Calculated properties

trigonal MgLaSn [P31m] | optB88-vdW | density of states within about 0.4 eV of the Fermi energy 0.748 states/eV per atom